Compound; System; Method; Remark; Lower limit of lg(r_TiN(100)/r_Al₂O₃) at 250 °C; Lower limit of lg(r_TiN(100)/r_Al₂O₃) at 350 °C; Upper limit of log10 of the uptake rate on TiN(100) over that on Al₂O₃ at 250 °C; Upper limit of log10 of the uptake rate on TiN(100) over that on Al₂O₃ at 350 °C
bare TiN(100) surface versus an amorphous Al₂O₃ surface with 7.2 OH per nm²; "initial uptake of bis(ethylbenzene)molybdenum after the inhibitor butanal (100 Pa; a full layer wherever it stays), precursor gas at 10 Pa"; transition-state theory on rev-vdW-DF2//r2SCAN+rVV10 (no better than guessing on published processes); "this method missed its lab check on sticking probabilities; first steps on ideal surfaces, not a film's selectivity; one patch of a glass that a learned potential made; the limits are for a further step that takes 1 s or no time; the slab has a lower form; this approach missed its lab check on selectivity; uptake on Al2O3 is rough; uptake on TiN(100) is rough"; -36.7; -30.7; -33.4; -25.7